Formula & Space group & System & Method & Remark & Result \\
\hline
MgPd$_7$Sb$_2$As$_2$ & C2/m, monoclinic & Pb$_{As}$ center, sublattice concentration 1/8 & DFT (PBEsol) & - & density of states within about 0.4 eV of the Fermi level 0.454 states/eV per atom \\
La$_2$AuGe & P4/mmm, tetragonal & - & HISS & - & density of states within about 0.4 eV of the Fermi level 0.630 states/eV per atom \\
Ba$_2$In$_3$GaO$_8$ & R-3m, rhombohedral & - & DFT (PBEsol) & doubtful: the cell and its end members may not have kept one structure & energy of mixing from BaIn2O4 and BaGa2O4 in the Fd-3m structure 0.670 meV/atom \\
Ta6Al7 & - & (10-11) film, about 13 Å thick & DFT (PBEsol) & - & work function 4.1 eV \\
CaPd3S4 & Pm-3n & neutral Ca vacancy, 32-atom cell & HSE06 hybrid DFT & - & calculated gap between filled and empty levels 0.000 eV \\
YScZnIn & F-43m, cubic & (110) surface plane, t$_{film}$ = 5.0 Å & HSE06 hybrid DFT & - & density of states within about 0.2 eV of the Fermi level 0.983 states/eV per atom \\
Pt$_3$Ag$_3$Te$_8$ & R-3m, rhombohedral & Pt$_{i}^{×}$ center, 28-site supercell, all Δμ = 0 relative to the elemental phases & DFT (PBEsol) & - & formation energy -0.2 eV \\
Ca$_2$Ta$_2$Ni$_{11}$Pd & I4/mmm, tetragonal & - & MACE-MPA-0 (machine-learned potential) & - & transverse speed of sound in a polycrystal 2.503 km/s; elastic Debye temperature 348.9 K \\
Ti$_4$CoCu$_3$ & I4mm, tetragonal & (100) surface plane, t$_{film}$ = 4.3 Å & r2SCAN+rVV10 & - & surface energy 2.1 J/m2 \\
CoNi2Sb & P4/mmm & Si substituting for Sb, 1 in 8 & DFT (PBEsol) & - & substitution energy -1.1 eV \\
Li$_2$MgZnN$_2$ & R3m, rhombohedral & (11-20) surface plane, t$_{film}$ = 6.9 Å & r2SCAN meta-GGA & - & electron affinity 2.2 eV \\
LuCuAs$_2$ & P4/nmm, tetragonal & (100) surface plane, t$_{film}$ = 9.5 Å & mBEEF & - & work function 4.6 eV \\
full-Heusler Co$_2$FeSi & - & Li$_{Co}$ center, sublattice concentration 1/16 & DFT (PBEsol) & - & density of states within about 0.4 eV of the Fermi level 1.023 states/eV per atom; spin polarisation near the Fermi level -63.75 %; net spin moment of the cell 40.5 μB; largest spin moment on one atom 2.720 μB \\
Al$_4$In$_3$GaN$_8$ & Cm, monoclinic & - & r2SCAN meta-GGA & - & formation energy -0.9 eV/atom \\
MgSc3S & Pm-3m & - & r2SCAN meta-GGA & - & density of states within about 0.4 eV of the Fermi level 0.744 states/eV per atom \\
YNp$_3$Sb$_4$ & Pm-3m, cubic & - & DFT-LDA & - & density of states within about 0.4 eV of the Fermi level 2.881 states/eV per atom; spin polarisation near the Fermi level 92.19 %; largest spin moment on one atom 3.727 μB \\
Ga$_3$Al$_4$BN$_8$ & Cm, monoclinic & In$_{Ga}$ center (site 2 of 2), sublattice concentration 1/12 & DFT (PBEsol) & doubtful: the cell isn't fully relaxed & substitution energy 2.0 eV \\
HfIr$_5$Al$_4$ & P4/mmm, tetragonal & Ru$_{Ir}$ center (13-fold site), sublattice concentration 1/20 & HSEsol & - & density of states within about 0.4 eV of the Fermi level 0.145 states/eV per atom \\
Mg$_2$Pd$_4$Sn$_3$ & - & (001)-cut slab, thickness ≈ 9 Å, indexed as {0001} in the underlying hexagonal cell, Si substituted for the outermost Sn & HSE12s & - & calculated band gap 0.0 eV \\
InGa3AlSb5 & Cm & (010) surface, 8.8 Å film & BLYP & - & ionization potential 4.2 eV \\
HgZn$_3$Se$_3$Te & Pm, monoclinic & - & r2SCAN meta-GGA & - & calculated widest gap near the Fermi level 0.651 eV; calculated gap between filled and empty levels 0.651 eV \\
ZnGaAsS & R3m & Sn substituting for Ga, 1 in 13 & PET-MAD-S 1.6+D3(BJ) (machine-learned potential) & - & substitution energy 1.3 eV \\
Ga$_4$Al$_3$N$_5$P$_2$ & Cm, monoclinic & Ge$_{Ga}$ center (site 3 of 4), sublattice concentration 1/8 & optB86b-vdW & doubtful: it includes the strain energy of another functional's geometry & substitution energy 2.0 eV \\
ScZr$_2$N$_3$ & - & (10-10)-cut slab, thickness ≈ 11 Å, indexed as {211} in the underlying cubic cell, C substituted for the outermost N & HSE06 hybrid DFT & - & density of states within about 0.2 eV of the Fermi level 0.309 states/eV per atom \\